TiVInC [P63mc], (11-20) surface, 4.6 Å film / r²SCAN+rVV10 / near-Fermi-level density of states (DOS, window half-width ≈ 0.2 eV) 0.450 states/eV per atom